DFT results

lithium silver technetium chloride (Li2AgTcCl8) (C2/m, no. 12) by r2SCAN shifted to the HSE06 gap -> direct absorption at 589 nm 15 per μm
yttrium zinc germanide (Y3ZnGe2) (Pnma, no. 62) by r2SCAN meta-GGA -> energy above hull 51 meV/atom, states at Fermi level 0.40 per eV per atom, unenhanced Sommerfeld coefficient 5.64 mJ/(mol K²)
Mn(SO4)2 (P-1) by r2SCAN+U+rVV10 -> mean electron mass 4.90 m_e
rubidium potassium bismuth fluoride (RbKBiF6) (P-31c, no. 163) by r2SCAN shifted to the HSE06 gap -> birefringence at long wavelengths 0.012, birefringence at 589 nm 0.044, onset of direct absorption at 1 per μm 1.63 eV
MoCr4Ir intermetallic (F-43m, no. 216) by r2SCAN meta-GGA (remark: The state that began with all its spins parallel has lost its moments, and lies 1.9 meV per spin above this order in r2SCAN, which is far less than parallel spins do in the model. So its spins don't follow the model, and none of these values can be relied on) -> Neel temperature 55 K, mean field temperature 115 K, Curie Weiss temperature -210 K
lanthanum gold tin sulfide (LaAuSnS) (R-3m, no. 166) by r2SCAN+rVV10 -> field gradient Vzz (Au) 5.74 ×10²¹ V/m², field gradient's asymmetry (Au) 0.00
tantalum platinum selenide (Ta2PtSe7) (C2/m, no. 12), valence-band holes by r2SCAN with spin–orbit coupling (remark: The undoped crystal's own electrons and holes change the coefficient by 10 μV/K or more up to 10²⁰ per cm³ at 300 K, up to 10²¹ at 600 K and up to 10²¹ at 900 K, and the second set's often at heavier doping and lower temperature too. Those values, of which some even have their sign reversed, hang on the overlap, and on giving electrons and holes the same relaxation time. r2SCAN can close a real gap) -> Seebeck coefficient at 900 K (doping 1e+20 per cm³) -6 μV/K
Sr8PdGa2 intermetallic (C2/m, no. 12) by r2SCAN meta-GGA -> quadrupole coupling size (Ga) 20.0 MHz, highest NQR line (Ga) 10.9 MHz